DFT results

We ran r2SCAN+D4 on orthorhombic NH4H2PO2 (No. 67) and found that its density is 1.69 g/cm³ and its energy above competing phases is 20 meV/atom. In experiments on it, the density is 1.634 g/cm³ (298 K). We ran r2SCAN+rVV10 on cubic BiLuRa2O6 (No. 225) and found that its density is 9.72 g/cm³, its energy above competing phases is -121 meV/atom and its cohesive energy is 5.42 eV/atom. When tetragonal Re5W3Ta8Se2 (No. 99) is calculated with r2SCAN+rVV10, the density is 16.84 g/cm³, the cohesive energy is 8.04 eV/atom and the states at Fermi level is 0.473 per eV per atom. We ran r2SCAN meta-GGA on orthorhombic VTi2NaO6 (No. 38) and found that its density is 3.60 g/cm³, its energy above competing phases is 42 meV/atom and its cohesive energy is 6.15 eV/atom.